Within ωB97X-D3(BJ), gaseous Cu(OtBu)⁺ (doublet, cation of: (tert-butoxo)copper) is found to have a zero-point energy of 3.377 eV.

Within transition-state theory on CCSD(T)//PBE0-D3(BJ), the gas-phase reaction SbF3 + H2O → SbF2(OH) + HF (remark: not checked against measurements; the barrier from the reactants' complex may be much higher) is found to have a log10 of the rate per molecule in s⁻¹ under 100 Pa of the co-reactant (200 °C) of -1.1, a log10 of the rate per molecule in s⁻¹ under 100 Pa of the co-reactant (300 °C) of -0.4 and a log10 of the rate per molecule in s⁻¹ under 100 Pa of the co-reactant (400 °C) of 0.1.

Within r2SCAN ΔSCF on r2SCAN+rVV10 geometries, an O atom (bonded to C; one of 5 alike) of intact adsorbed dicobalt hexacarbonyl tert-butylacetylene on bare amorphous InGaZnO4 (coverage 0.86 per nm²) (remark: not checked against measurements; one small patch, and a learned potential made the glass; less sure, as electrons probably drifted into a level that the hole pulls down) is found to have a core-level O 1s binding-energy shift (relative to O bonded to C in gaseous CCTBA) of -0.05 eV and a final-state (screening) part of the O 1s shift (relative to O bonded to C in gaseous CCTBA) of -0.84 eV.

Within ωB97M-V/SMD//B3LYP-D4, the third transition state in the aqueous cleavage of the In-O bond of In(OH)2(H2O)-OGa(OH)2(H2O) (a cluster model of an oxide of In, Ga, Zn or Sn, such as IGZO or ITO) by H2O2 (keeping its O-O bond) (3 further explicit waters, etchant at 1 mol/L, a path on which the metal first binds the new group; at this point: In-O breaks) is found to have a In-O Wiberg bond order (bond to the leaving group) of 0.05, an intrinsic atomic orbital charge on the central In of 1.59 e and an intrinsic atomic orbital charge on the leaving O of -0.87 e.

Within DFT-r2SCAN, V_O in a-In-Ga-Zn-O (In:Ga:Zn = 2:3:1) (E$_{F}$ at the CBM, referenced to ½O$_{2}$) (remark: a learned potential made the glass; not checked against measurements) is found to have a standard deviation over samples of the lowest formation energy plus long-range migration barrier (charge +2) of 0.18 eV.

Within rev-vdW-DF2, the reaction COH* → CO* + H* on Rh(211) (remark: not checked against measurements) is found to have a reaction energy (each species adsorbed separately) of -0.88 eV.

Within detailed balance with unit sticking on optB88-vdW//rev-vdW-DF2, NH$_{3}$ bound to the (001) face of β-Mo$_{2}$N terminated by both molybdenum and nitrogen (remark: the same calculation in rev-vdW-DF2 missed its lab check on binding energies; the program warned about an electronic state) is found to have a log10 of the desorption rate constant in s⁻¹ (200 °C) of 2.5, a log10 of the desorption rate constant in s⁻¹ (300 °C) of 4.7 and a log10 of the desorption rate constant in s⁻¹ (400 °C) of 6.2.

the reaction Co(Cp)* → Co* + (Cp)* on Co(0001) was studied in harmonic transition-state theory on RPBE//rev-vdW-DF2 (remark: the saddle has no imaginary mode on a rigid slab), where its log10 of the forward rate constant in s⁻¹ (200 °C) equals -0.3, its log10 of the forward rate constant in s⁻¹ (300 °C) equals 1.8, its log10 of the forward rate constant in s⁻¹ (400 °C) equals 3.3 and its log10 of the backward rate constant in s⁻¹ (300 °C, per site at unit coverages) equals 8.1.

Within HSE06-D3(BJ)//r2SCAN+rVV10, the reaction [C2H2N3]* + HfCp(NMe2)3 → NMe2* + [C2H2N3]Hf(C5H5)(NMe2)2 (HfCp(NMe2)3 = (cyclopentadienyl)tris(dimethylamido)hafnium) at a full inhibitor layer of 1,2,4-triazole (bound by triazole + OH* → C2H2N3* + H2O; 3.4 per nm²), less one molecule per cell, on non-crystalline SiO$_{2}$ with 4.1 surface OH groups per square nanometer (supercell area of 1.45 nm²) (remark: not checked against measurements; one patch of a glass that a learned potential made; the by-product is still bonded; the slab has a lower form) is found to have a reaction energy (from the separated reactants to an intermediate that still holds the by-product) of -0.94 eV.

The NV center in diamond (C) (charge -2, spin 1/2, about Cs symmetry, nucleus: C with 4 C at 1.53 to 1.55 Å, 2.45 Å from the atom with the most spin, mean of 2 alike, the higher in isotropic coupling's size of 2 such) was studied in r2SCAN on HSE06 geometries (remark: in a test radical the isotropic part was over 25% off the all-electron value), where its isotropic ¹³C hyperfine coupling a equals 23.3 MHz and its axial ¹³C hyperfine coupling b (A∥ = a + 2b) equals 2.68 MHz.

the gas-phase dissociation dmae⁺ (rearranged) → CH2NMe2 + HCHO⁺ (parent molecule: 2-dimethylaminoethoxyl radical) was studied in ωB97M-V//ωB97X-D3(BJ) (remark: not checked against measurements), where its dissociation energy at 0 K equals 6.08 eV.

Within scalar-relativistic r2SCAN, an isolated neutral S–Ni atom pair (lowest-energy state found, with respect to the isolated atoms) (remark: not checked against measurements) is found to have an interaction energy (0.5 Å apart) of 856.9 eV, an interaction energy (0.6 Å apart) of 491.7 eV, an interaction energy (0.7 Å apart) of 272.8 eV, an interaction energy (0.8 Å apart) of 152.3 eV, an interaction energy (0.9 Å apart) of 88.42 eV and an interaction energy (1 Å apart) of 53.01 eV.

the gas-phase dissociative electron attachment e⁻ + BMe2(OMe) → BMe2⁻ + OCH3 was studied in r2SCAN-D4//ωB97X-D3(BJ) (remark: not checked against measurements), where its thermochemical threshold energy at 0 K equals 5.63 eV.

Within ωB97X-D3(BJ), the pre-reactive complex for gas-phase ligand exchange between RhCl3 and AlI3 to form RhCl2I and AlClI2 (multiplicity = 1) is found to have a total Hirshfeld charge on the first reactant's atoms of 0.28 e.

The reaction Ru(tmm)(CO)3 → C7H5O3Ru* + H* (by C-H scission; Ru(tmm)(CO)3 = tricarbonyl(trimethylenemethane)ruthenium) on clean ruthenium (0001) surface (at a gas pressure of 10 Pa, in a 1.01 nm² simulation cell) was studied in transition-state theory on r2SCAN+rVV10 (remark: this method missed its lab check on sticking probabilities; with estimated vibrations), where its log10 of the reverse rate constant in s⁻¹ (250 °C) equals 6.9 and its log10 of the reaction probability per collision (250 °C) equals 0.0.

the Σ97 (978)[11-2] symmetric tilt grain boundary in bcc Mo was studied in DFT-r2SCAN (remark: not checked against measurements), where its work of separation equals 4.37 J/m².

The reaction [C6H6N]* + MoCl5 → Cl* + [C6H6N]MoCl4 at a full inhibitor layer of aniline (bound by aniline + OH* → C6H6N* + H2O; 2.3 per nm²), less one molecule per cell, on hydroxylated ($\bar{1}$11) surface of monoclinic ZrO$_{2}$, with 4.5 bridging OH groups per nm² (supercell area of 1.33 nm²) was studied in r2SCAN+rVV10 (remark: not checked against measurements; in the adsorbed product the ligand only bridges to the surface; other bonds change too), where its reaction energy (from the separated reactants to the adsorbed products) equals -2.02 eV.

A surface Al atom (bonded to 3 O, and to F of the adsorbate; 0.5 Å above the adsorbate-free surface's top heavy atom; one of 2 alike) beside reacted SiF2 (split into Si (on O) and 2 × F (on Al)) on Al$_{2}$O$_{3}$(0001) (α phase, clean surface) (adsorbed at an areal density of 0.73/nm²) was studied in PBEsol ΔSCF on r2SCAN+rVV10 geometries (remark: its lab check passed, but had no case like this; other products may be lower), where its core-level Al 2p3/2 binding-energy shift (relative to the substrate's own line) equals -0.29 eV.

a freestanding anatase (I41/amd) TiO$_{2}$ (110) slab with 8 cation layers (uncovered surfaces) was studied in HSE06 on r2SCAN+rVV10 geometries (remark: this method missed its lab check; the k-mesh can miss a band edge), where its ionisation energy (from the bulk band edge, mean of both faces) equals 7.92 eV.

One NH3 molecule in Si$_{28}$B$_{24}$N$_{54}$C$_{8}$H$_{10}$ model of amorphous SiBCN with 8 at.% hydrogen (one amorphous cell, at the diffusion path's bottleneck, nearest atom 1.35 Å from its center in the gas-free matrix, minimum penetrant–matrix distance N–H 1.63 Å) was studied in r2SCAN+rVV10 (remark: the glass is a bond-switching model; for the intact gas, which may also react with the glass; the gas only turns or shifts at the saddle; the barrier is only a lower bound for its path; a lower path may be missing), where its length of the hop over the barrier equals 0.1 Å, its largest net move of an atom of the glass in the hop over the barrier equals 0.2 Å, its barrier of that single hop from its shallower side (at coarser settings) equals 1.06 eV and its barrier of that single hop from its deeper side (at coarser settings) equals 1.07 eV.

a (100)-oriented freestanding β-Ga$_{2}$O$_{3}$ (C2/m) film 6 cation layers thick (uncapped and unpassivated, modeled in a 2×1 cell, hkl referred to a 12.2 × 3.0 × 5.8 Å unit cell) was studied in r2SCAN+rVV10 (remark: not checked against measurements), where its surface energy (mean of both faces) equals 0.89 J/m2, its energy relative to the bulk β (C2/m) phase equals 163.7 meV per cation and its magnitude of the difference between its faces' vacuum levels equals 0.00 eV.

the reaction IrCp(CO)* → Ir(Cp)* + CO* on Ir(211) was studied in harmonic transition-state theory on rev-vdW-DF2 (remark: this method missed its lab check on barriers), where its log10 of the forward rate constant in s⁻¹ (200 °C) equals 7.0, its log10 of the forward rate constant in s⁻¹ (300 °C) equals 8.1, its log10 of the forward rate constant in s⁻¹ (400 °C) equals 8.8 and its log10 of the backward rate constant in s⁻¹ (300 °C, per site at unit coverages) equals 3.5.

perovskite GdScO3 ((001) film at +3% biaxial strain, space group Cc, pseudocubic axes a ≤ b, single domain at 0 K and fixed strain) was studied in r2SCAN+rVV10 with PBEsol's Born charges and ε∞ (remark: not checked against measurements; r2SCAN+rVV10 missed a lab check of how strain shifts anatase's soft mode), where its polarization induced by 1 MV/cm (normal to the film, in the softer sense) equals 1.52 μC/cm² and its energy density stored at 1 MV/cm (normal to the film, in the softer sense) equals 0.79 J/cm³.

Within DFT-HSE06, V_O in a-In-Ga-Zn-O (In:Ga:Zn = 10:1:1) (remark: a learned potential made the glass; not checked against measurements; the RPA puts such levels lower in energy; some of its traps are shallow in r2SCAN, and may ionise in a larger cell) is found to have a standard deviation over samples of the transition level (+2/0, between each charge's most stable site) of 0.15 eV.

Within ωB97M-V//PBE0-D3(BJ), the gas-phase reaction Ta(NtBu)(NMe2)3 + H2 → Ta(NtBu)H(NMe2)2 + HNMe2 (remark: not checked against measurements) is found to have a reaction enthalpy at 298 K of 79.7 kJ/mol, a Gibbs energy of reaction at 298 K and 1 bar of 58 kJ/mol, a Gibbs energy of reaction at 500 K and 1 bar of 43 kJ/mol and a Gibbs energy of reaction at 700 K and 1 bar of 29 kJ/mol.

An In atom (bonded to 6 O; to 5 O without the defect; 2.78 Å from the defect) at interstitial H (charge -1; as a hydroxyl; nearest metals Zn at 2.3 Å, In at 2.4 Å, In at 2.7 Å, In at 2.8 Å and In at 3.0 Å) in In-Ga-Zn oxide (amorphous, 3:1:2 metal atomic ratio) was studied in DFT-r2SCAN (remark: not checked against measurements; a learned potential made the glass; metals trap two of the electrons, and in HSE06 such forms are almost never as stable as charge +1; includes a lasting rearrangement of the glass; without the cell's charged background, about 0.2 eV higher per unit of positive charge; with the core hole its sign may differ), where its initial-state In 1s binding-energy shift (relative to its element's mean in the defect-free film) equals -0.14 eV and its initial-state In 1s binding-energy shift (relative to the same atom without the defect) equals 0.11 eV.

Within B2GP-PLYP-D3(BJ)//ωB97X-D3(BJ), gaseous MoO(OMe)2⁻ (doublet, anion of: dimethoxooxomolybdenum) is found to have an electronic energy of the quartet relative to the doublet of 0.43 eV.

Within scalar-relativistic ωB97M-V, an isolated neutral V–Te atom pair (lowest-energy state found, with respect to the isolated atoms) (remark: not checked against measurements) is found to have an interaction energy (2.2 Å apart) of -2.351 eV.

NiAl (CsCl prototype), Σ3 (112)[1$\bar{1}$0] symmetric tilt grain boundary, Zr on Al site (site of lowest segregation energy, one solute atom per 0.80 nm²) was studied in DFT-r2SCAN, where its shortest Zr-Ni distance from the solute equals 2.54 Å, its shortest Zr-Al distance from the solute equals 2.67 Å and its Voronoi volume of the Zr solute equals 13.4 Å³.

Within rev-vdW-DF2, CO adspecies on the Si-terminated (011) surface of IrSi (cell axes b < a < c) (remark: this method missed its lab check) is found to have an adsorption energy (negative if bound) of -1.51 eV and a formation energy (against CH4(g), H2O(g) and H2(g)) of 1.24 eV.

Within PBE0-D3(BJ)//ωB97X-D3(BJ), the gas-phase dissociative electron attachment e⁻ + GaMe(PH3) → Ga(PH3)⁻ + CH3 (remark: not checked against measurements) is found to have a thermochemical threshold energy at 0 K of 2.03 eV.

Within RPBE + dilute-defect thermodynamics, interstitial Ni in NiSi (Pnma) (in an open site, not as a dumbbell, lowest such form found) (remark: not checked against measurements) is found to have an effective (Arrhenius) formation energy at 300 °C (stoichiometric crystal) of 1.22 eV, an effective (Arrhenius) formation energy at 300 °C (0.2 at.% excess Ni) of 0.44 eV and an effective (Arrhenius) formation energy at 300 °C (0.2 at.% excess Si) of 2.33 eV.